Formula	Symmetry	System	Functional	Remark	Result
low-cristobalite SiO2 (101) facet terminated by single silanols at 4.9/nm²	-	surface O atom (bonded to Si, and to Zr of the adsorbate; 0.3 Å below the adsorbate-free surface's top heavy atom) beside the adsorbed product of the step O-ZrCl3* + H2O → O-ZrCl2(OH)* + HCl (earlier: ZrCl4 binds at O-H and loses Cl as HCl), coverage 0.61 per nm²	r2SCAN on r2SCAN+rVV10 geometries	the product may have lower forms	Bader charge of O (ground state) -1.45 e; Bader charge of O (with the core hole, counting its charge) -0.83 e
Pt (111), bare	-	reaction [C2H4O]H* + MoO2Cl2 → [C2H4O]MoO2Cl* + HCl at a full inhibitor layer of ethanol (bound by EtOH → C2H5O* + ½ H2; 4.2 per nm²), 1.67 nm² cell	optB88-vdW//r2SCAN+rVV10	not checked against measurements; the reference layer relaxed to a lower form; the separated products may be too high	reaction energy (from the separated reactants to the separated products) -0.16 eV
low-density amorphous InGaZnO4 (4.75 g/cm³)	-	In atom (bonded to 6 O; 2.53 Å from the defect) at interstitial H (charge -1; as a hydroxyl; nearest metals Zn at 2.4 Å, In at 2.5 Å, Zn at 2.5 Å, Zn at 2.9 Å and Ga at 3.1 Å)	LAK on r2SCAN geometries	such values missed their lab check, which had only other elements; a learned potential made the glass; metals trap two of the electrons, and in HSE06 such forms are almost never as stable as charge +1	quadrupole coupling C_Q of ¹¹⁵In -113 MHz
neutral B atom interacting with a neutral V atom in vacuum	-	lowest electronic state found, spin-unrestricted	scalar-relativistic CCSD(T)	unlike r2SCAN's	net number of unpaired spins (1.3 Å apart) 0.00; net number of unpaired spins (1.4 Å apart) 0.00
cubic hafnium nitride	Fm-3m, no. 225	vacancy-assisted Co migration, on N's site, paired with a vacancy of N	DFT (r2SCAN)	this method missed its lab check	activation energy of diffusion at a fixed vacancy concentration 2.96 eV
amorphous oxide of In and Ga in the atomic ratio 1:1	-	Ga atom (bonded to 5 O; 3.23 Å from the defect) at an O vacancy holding one H (charge -1; as H on metal; the missing O was bonded to 1 In and 2 Ga; nearest metals Ga at 1.9 Å, Ga at 2.0 Å, In at 2.2 Å, In at 3.1 Å and Ga at 3.2 Å)	LAK on r2SCAN geometries	such values missed their lab check; a learned potential made the glass; it may ionize in a larger cell; metals trap two of the electrons, and in HSE06 such forms are almost never as stable as charge +1; the sign means little, as η is near 1	quadrupole coupling C_Q of ⁷¹Ga -18.0 MHz
CH3CH(CH3)CH2C(CH3)CH3_ads on ruthenium (10-11)	-	-	optB88-vdW//rev-vdW-DF2	the same calculation in rev-vdW-DF2 missed its lab check	formation energy (against CH4(g) and H2(g)) 3.48 eV
amorphous In-Ga-Zn oxide (In:Ga:Zn = 3:2:1)	-	In atom (neighbours O at 2.10, 2.11, 2.14, 2.19, 2.20 and 2.33 Å; nearest metal Ga at 3.01 Å; 4.39 Å from the defect) at interstitial H (charge 0; as H on metal; nearest metals Zn at 1.7 Å, Zn at 2.3 Å, Ga at 2.9 Å, Ga at 3.2 Å and Ga at 3.3 Å)	DFT (r2SCAN)	a learned potential made the glass; the structure isn't a minimum in HSE06; this method's Ga and In couplings were 30 to 70% too small in two measured radicals; the isotropic part lacks core polarization; this form is never the stable one in HSE06	isotropic ¹¹⁵In hyperfine coupling 25.3 MHz; principal ¹¹⁵In hyperfine value (smallest in size) 20.9 MHz; principal ¹¹⁵In hyperfine value (middle in size) 21.8 MHz; principal ¹¹⁵In hyperfine value (largest in size) 33.2 MHz
aluminum nitride	-	N_{Al}, charge +2, atom: Al with 4 N at 1.85 to 2.05 Å, 3.1 Å from the defect	r2SCAN ΔSCF	such values missed their lab check, which had only other elements	core-level Al 2p binding-energy shift (relative to the perfect crystal) 1.23 eV; initial-state part of the Al 2p shift (relative to the perfect crystal) 1.25 eV; final-state (screening) part of the Al 2p shift (relative to the perfect crystal) -0.02 eV
Ir/HfN/Ir via interface, fcc Ir(111) on both sides, with 4 atomic planes of rock-salt HfN(001)	-	listed from the bottom up, matched at 5:3:5 surface cells, strained by up to 2.7%, each crystal's close-packed rows turned from the last one's by 14° then 14°, the two leads aligned	DFT (r2SCAN)	an idealized interface	interlayer spacing (between the HfN and the upper Ir) 2.66 Å; shortest N-Ir distance (between the HfN and the upper Ir) 3.19 Å; shortest Hf-Ir distance (between the HfN and the upper Ir) 2.67 Å
orthorhombic Rh2 Si1	Pnma, no. 62	(102) slab, outer planes as cut: Rh/Rh/Si/Si at depths of 0.0/0.5/0.7/0.9 Å, axes: 5.5 × 3.9 × 7.4 Å	RPBE//rev-vdW-DF2	not checked against measurements	surface energy (at mid-range chemical potentials) 1.76 J/m2
vacuum-separated ZrO2 (112) slab containing 10 cation planes and constructed from the tetragonal structure (space group P42/nmc)	-	indexed on a 3.6 × 3.6 × 5.2 Å cell, bare	r2SCAN+rVV10	the same calculation in HSE06 missed its lab check; the k-mesh can miss a band edge	ionisation energy (from the bulk band edge, mean of both faces) 7.04 eV
magnesium-doped HfO2, monoclinic P21/c polymorph, 6.25% cation-site substitution, 3.12% of O sites vacant as compensation	-	clamped to the polar phase's (001) plane at 0% biaxial strain, in its own lowest orientation, one quasi-random Hf30Mg2O62 cell	r2SCAN+rVV10	not checked against measurements	shortest edge of the pseudocubic cell 5.024 Å; middle edge of the pseudocubic cell 5.204 Å; longest edge of the pseudocubic cell 5.261 Å
bixbyite In2O3	Ia-3	Au on In's site, S6-symmetric In site, charge +2, no free-carrier scattering, 1e20 defects/cm³, 300 K, relaxation-time approximation	r2SCAN + T-matrix and Boltzmann transport	this method missed its lab check on dopants that give free carriers; the defect's scattering is probably a little low	phonon frequency (below which 50% of the heat is carried) 1.5 THz; phonon mean free path (below which 50% of the heat is carried) 120 nm
gaseous OsI	-	name: osmium monoiodide	r2SCAN-D4//ωB97X-D3(BJ)	not checked against measurements; includes a large, rough spin-orbit shift; not a one-electron transition, so may not be a spectrum's first strong band; probably a little low, as the bonds to iodine come out too short	anion vertical detachment energy 2.07 eV
Pt(MeCp)Me3 adsorbed on TiN(111), with a full layer of NH in the places of the next N	-	coverage 1.08 per nm², intact	r2SCAN+rVV10	an idealized termination	deformation energy of the surface 0.03 eV; deformation energy of the adsorbate 0.00 eV; interaction energy of the deformed adsorbate and surface -0.73 eV; nonlocal dispersion term of the adsorption energy -0.56 eV
interstitial chlorine in amorphous gallium zinc oxide (Ga:Zn = 1:5)	-	mean over 3 sites with 3 Zn around the defect's anion, Fermi level at the conduction band minimum, against ½Cl2	hybrid DFT (HSE06)	a learned potential made the glass; not checked against measurements	formation energy (charge -1) -1.06 eV
tetragonal Cu1 Ti2	I4/mmm, no. 139	r2SCAN structure	hybrid DFT (HSE06)	-	mean Fermi velocity 5.53 ×10⁵ m/s
aqueous-phase attack of the HF2⁻ ion that cleaves the Si–N bond of Si(NH2)2F-NHSiH3 (a cluster representing silicon nitride)	-	6 further explicit waters, etchant at 1 mol/L, associative path	ωB97M-V/C-PCM//B3LYP-D4	this method missed its lab check; in ωB97M-V/SMD it lies below a neighboring minimum, so is no barrier from that side	Gibbs energy of the second transition state relative to the separated reactants (2 H transfers, 25 °C) 15.2 kJ/mol
solid Gd(C12H22NO2)3 (C12H22NO2 has SMILES CCC(C=C([O-])C(C)(C)C)=NCCOC)	-	molecular crystal, space group P-1, 2 formula units per primitive cell, hypothetical packing copied from the Nd analogue	r2SCAN+rVV10//rev-vdW-DF2	the same calculation in rev-vdW-DF2 missed its lab check on differences between like compounds	static sublimation energy (no vibrations) 192.4 kJ/mol; sublimation enthalpy at 298 K (estimated as the static energy minus 2RT) 187.4 kJ/mol
coincidence interface of Al3Sc(111) with two sheets of graphene	-	matched at 3:16 surface cells, rotated by 30°, graphene strained by 1.8% and 1.8%	DFT (r2SCAN)	not checked against measurements; an idealized interface	work of cleaving inside the Al3Sc, leaving its interfacial layer attached 2.38 J/m²
amorphous Y2Si2O7	-	reaction Si-O + H2O → Si-OH + H-O of one molecule with one Si-O bond, at one 1.66 Å bond picked as typical, with the attacked Si bonded to 4 O, and the leaving O to 1 Si and 2 Y at angles of 99° and 126° to the bond	r2SCAN+rVV10	barely checked against measurements; a learned potential made the glass; other bonds change too; probably about 0.2 eV too low, to judge by coupled cluster on molecules; the search is unsure in glasses with a metal; includes the molecule's move from another atom, where it may react more easily; a higher saddle may lie on the way	activation barrier (from the molecule's lowest state beside the bond) 0.65 eV
the reaction C2H6* → C2H5* + H* on Al/Co-terminated CoAl(110)	-	-	optB88-vdW//rev-vdW-DF2	the same calculation in rev-vdW-DF2 missed its lab check	activation barrier from the adsorbed reactant 0.69 eV; energy of the transition state relative to the gas-phase reactant 0.42 eV
aqueous cleavage of the Si-N bond of SiF3-N(SiH3)2 (a cluster model of silicon nitride) by HO2⁻ (keeping its O-O bond)	-	3 further explicit waters, etchant at 1 mol/L, associative path	r2SCAN-D4/SMD//B3LYP-D4	this method missed its lab check; the change with temperature is unreliable; ωB97M-V's Si-N barriers are far below those from measured etch rates	log10 of the Eyring rate per bond in s⁻¹ (80 °C, 1 mol/L of etchant) 3.4
bare (110) face of NiAl	-	surface Ni atom (bonded to 6 Al and 4 Ni, and to Si of the adsorbate; 0.1 Å below the adsorbate-free surface's top heavy atom) beside reacted SiMe2Cl2 (split into C2H6ClSi (on Al and Ni) and Cl (on Al and Ni)), coverage 1.08 per nm²	r2SCAN+rVV10	other products may be lower	shortest bond length Ni-Al 2.43 Å; longest bond length Ni-Al 2.50 Å; shortest bond length Ni-Ni 2.84 Å; longest bond length Ni-Ni 2.94 Å; bond length Ni-Si (to the adsorbate) 2.24 Å
SiO2 on the (110) surface of Si0.75Ge0.25 constrained in plane to the silicon lattice	-	O atom (bonded to 2 Si at 1.62 to 1.63 Å with an angle of 131°; 5.9 Å into the amorphous SiO2 from the interface) in a stack	PBEsol ΔSCF on HSE06 geometries	atoms' shifts narrowly missed their lab check; one small model of the interface	core-level O 1s binding-energy shift (relative to the mean line inside the amorphous SiO2) 0.07 eV; initial-state part of the O 1s shift (relative to the mean line inside the amorphous SiO2) 0.05 eV; final-state (screening) part of the O 1s shift (relative to the mean line inside the amorphous SiO2) 0.02 eV
monoclinic HZO	Pc, no. 7	Co_{Hf}, net spin 4 μB at charge -1 and 3 μB at charge -2	hybrid DFT (HSE06)	-	mass-weighted displacement ΔQ between the charge states (-1/-2) 2.20 amu^½ Å; largest displacement of an atom between the charge states (-1/-2) 0.17 Å
gas-phase reaction SiMe3(Me-amd) → SiMe2(Me-amd) + Me	-	Me-amd: N,N'-dimethylacetamidinato	a collision-limit estimate on PBE0-D3(BJ)	not checked against measurements	log10 of an upper bound on the high-pressure rate constant in s⁻¹ (200 °C) -18.6; log10 of an upper bound on the high-pressure rate constant in s⁻¹ (300 °C) -12.1; log10 of an upper bound on the high-pressure rate constant in s⁻¹ (400 °C) -7.5
O atom loss from gaseous PtOF2 to form PtF2	-	-	r2SCAN-D4//ωB97X-D3(BJ)	not checked against measurements	bond dissociation energy at 0 K 2.88 eV
bare anatase TiO2(101)	-	ordered monolayer of the phosphonic acid C18H39O3P (R-PO(OH)2 → RPO3H* + H*, R = octadecyl, H* on a surface anion)	r2SCAN+rVV10 on rev-vdW-DF2 geometries	not checked against measurements; a small difference, which magnifies errors; at one density or more, protons moved, so the layer isn't quite the equation's product	reaction energy per added molecule (on going from 3.45 to 5.17 per nm², negative if favourable) -3.1 eV
W (110), bare	-	reaction Hf(NMe2)4 → C8H23HfN4* + H* (by C-H scission; Hf(NMe2)4 = tetrakis(dimethylamido)hafnium) at a full inhibitor layer of butyl(dimethylamino)dimethylsilane (bound by SiMe2(nBu)(NMe2) → SiC8H20N* + ½ H2; 2.0 per nm²), 1.48 nm² cell, gas at 10 Pa	transition-state theory on rev-vdW-DF2//r2SCAN+rVV10	not checked against measurements; an unconfirmed saddle; assumes that the H is carried off; the inhibitors move aside, over an unknown barrier; with estimated vibrations	log10 of the net rate per site in s⁻¹, ignoring competing reactions (150 °C) -14.9; log10 of the net rate per site in s⁻¹, ignoring competing reactions (250 °C) -13.3; log10 of the net rate per site in s⁻¹, ignoring competing reactions (350 °C) -12.3
cubic ruthenium aluminide	Pm-3m, no. 221	anti-site disordering, long-range order parameter 0.51, where 1 is ordered and 0 random	DFT-PBEsol	-	root-mean-square displacement of the atoms from their lattice sites 0.21 Å; largest principal strain against the perfect crystal at equal volume (in any cell, uncertain by up to 2 points) 1.4 %